First-principles data

[r²SCAN] monoclinic Zr2ZnAg2F14 (space group C2/m): electric field gradient V_zz at Zr = 2.22 ×10²¹ V/m², electric field gradient asymmetry η at the zirconium nucleus = 0.94, magnitude of the Zr quadrupole coupling constant = 9.43 MHz, position of the highest-frequency peak in the zirconium NQR spectrum = 2.52 MHz
[r²SCAN] tetragonal Al4Pd3IrLa2 (space group P-4m2): lanthanum 5d density of states at the Fermi energy per eV per lanthanum atom = 1.05, lanthanum 4f density of states at the Fermi energy per eV per lanthanum atom = 0.098, iridium 5d density of states at the Fermi energy per eV per iridium atom = 0.55, palladium 4d density of states at the Fermi energy per eV per palladium atom = 0.24, aluminum 3p density of states at the Fermi energy per eV per aluminum atom = 0.69
[r²SCAN] tetragonal Rh12TaSc3 (space group P4/mmm): density of states at the Fermi level = 0.86 per eV per atom
[r2SCAN+U] monoclinic PuSrCs2O4 (space group P2/m): modulus of the Pu atomic spin moment with SO coupling = 3.39 μB
[r²SCAN] hexagonal Pt3La5 (space group P63/mcm): occupation n_5d per La atom = 2.2, normalized first moment of the occupied La 5d projected density of states about E_F = -2.08 eV, occupation n_4f per La atom = 0.2, normalized first moment of the occupied La 4f projected density of states about E_F = -2.09 eV, occupation n_5d per Pt atom = 8.9, normalized first moment of the occupied Pt 5d projected density of states about E_F = -3.54 eV
[r2SCAN+rVV10] tetragonal PtRhBa2N (space group P4/mmm): density of states at the Fermi level = 0.069 per eV per atom
[r²SCAN] tetragonal PdIrY2 (space group P4/mmm): width of the hyperbolic region = 0.00 eV, avg. Im ε_inter for λ from 800 to 2500 nm = 29
[r2SCAN+U] rhombohedral MgNiTiP3O12 (space group R3c): electric field gradient V_zz at Mg = -1.02 ×10²¹ V/m², electric field gradient asymmetry η at the magnesium nucleus = 0.00, magnitude of the Mg quadrupole coupling constant = 4.93 MHz, position of the highest-frequency peak in the magnesium NQR spectrum = 1.48 MHz, electric field gradient V_zz at Ni = 0.64 ×10²¹ V/m², electric field gradient asymmetry η at the nickel nucleus = 0.00
[r2SCAN+rVV10] triclinic C16H28CuN4O14 (space group P-1): occupation n_2p per C atom = 2.6, mean energy of the filled carbon 2p states measured from the valence band edge = -5.58 eV, occupation n_2p per O atom = 4.9, mean energy of the filled oxygen 2p states measured from the valence band edge = -3.40 eV
[r²SCAN] orthorhombic AlZnAg3Mg (space group Cmcm): reflectance dip wavelength = 470 nm, reflectance at the dip minimum = 67 %
[r²SCAN] cubic Ag3Sc3Sb4 (space group I-43d): calculated minimum direct energy gap = 0.77 eV, calculated band-gap energy (incl. SOC) = 0.50 eV
[r²SCAN] Y4TlIn3 (space group P4/mmm): yttrium 4d density of states at the Fermi energy per eV per yttrium atom = 0.74, thallium 6s density of states at the Fermi energy per eV per thallium atom = 0.073, thallium 6p density of states at the Fermi energy per eV per thallium atom = 0.27, indium 5s density of states at the Fermi energy per eV per indium atom = 0.056, indium 5p density of states at the Fermi energy per eV per indium atom = 0.20